Computed values

| Compound | Space group | Theory | Remark | Result |
|---|---|---|---|---|
| triclinic CdMnOF₂ | P-1, triclinic | r2SCAN+U | - | net magnetization 0.00 Bohr magnetons per atom |
| rhombohedral Li₂ZnV₃O₈ | R3, rhombohedral | r2SCAN+U | the magnetic order is undecided | maximum magnetic moment on an individual atom 0.76 Bohr magnetons; volume magnetization μ0M 0.25 T; E(lowest non-FM order) − E(FM) 0.0 meV per magnetic atom |